DFT results

A vanadium-on-Mo substitution (8-fold site) in Ti$_2$Mo$_3$ (No. 166) (1 in 21) was studied in HSE06, where its N(E) within ~0.4 eV of E$_F$ equals 0.763 states/eV per atom, its spin polarization P close to the Fermi level equals -1.94 % and its max. atomic spin moment m$_s$ equals 2.179 μ_B. Within LDA, Ta4Ni3PtSi4 (P-43m) (remark: doubtful: it includes the strain energy of another functional's geometry) is found to have a formation energy from the elements of -0.37 eV/atom. LaPt$_2$PdSi$_2$ (No. 164) was studied in PBEsol, where its C33 equals 183.2 GPa, its C44 equals 55.83 GPa, its Hill-averaged Poisson ratio equals 0.347, its longitudinal wave speed c$_L$ in a polycrystal equals 4.496 km/s, its speed of sound (shear waves, polycrystal) equals 2.178 km/s and its Debye temperature (elastic) equals 279.8 K. Within r²SCAN, the (11-20) surface of PdTe (R3m) (11.0 Å film) is found to have a vacuum work function of 5.02 eV. Within PET-OMat-S (machine-learned potential), the (001) face of NiCu$_2$Sn$_4$ (No. 12) (15.4 Å film) is found to have a surface energy of 0.66 J/m2. Within r²SCAN, α-gallium oxide (No. 167) is found to have an a of 4.985 angstrom and a lattice parameter c of 13.44 angstrom. Measurements on it find a = 4.979, c = 13.429 Å (α (corundum type), 297 K, X-ray diffraction). Within HSE06, Rh$_6$Al$_6$Si$_2$Ge (No. 148) is found to have a formation energy from the elements of -0.94 eV/atom. A Ge-on-Al substitution in CdAl$_2$Te$_4$ (No. 111) (1 in 8) was studied in LDA (remark: doubtful), where its net spin magnetization integrated over the cell equals 0.489 μ_B and its max. atomic spin moment m$_s$ equals 0.093 μ_B.